First-principles data

Within r2SCAN, Cu$_{4}$In$_{4}$Se$_{7}$S (Imm2) is found to have a volume of 24.1 Å³/atom. Within r2SCAN, Na$_{2}$HgMnCl$_{6}$ (R3) (ferromagnetic (0001) planes stacked antiferromagnetically) is found to have a volume of 23.9 Å³/atom. Within r2SCAN, LaZrNi2Ge2 (P-3m1) is found to have a volume of 18.4 Å³/atom. Within SevenNet-0 (machine-learned potential), TiCoGe (P$\bar{6}$2m) (+0.8% strain applied along the [0001] axis) is found to have a volume of 13.8 Å³/atom. KCoGaF$_{6}$ (P312) was studied in BEEF-vdW, where its volume equals 16.1 Å³/atom. Within PBEsol, V$_{2}$Cr$_{2}$C$_{3}$ (C2/m) ((001) biaxial strain, ε = +0.5%) is found to have a volume of 9.6 Å³/atom. Ti2ZnN (P63/mmc) was studied in optB88-vdW, where its volume equals 13.2 Å³/atom. Within HSE06, AlPS$_{2}$Se$_{2}$ (P1) is found to have a volume of 25.1 Å³/atom. Within rVV10, C2H5N3S3 (Cc) is found to have a volume of 11.9 Å³/atom. Ga$_{2}$SiGeO$_{6}$ (P31m) (pressurized to 6 GPa) was studied in PBEsol, where its volume equals 11.6 Å³/atom. Ni$_{3}$Ag (Pmm2) was studied in WC, where its volume equals 12.2 Å³/atom. BeZnSe$_{2}$ (Cm) was studied in r2SCAN, where its volume equals 20.0 Å³/atom.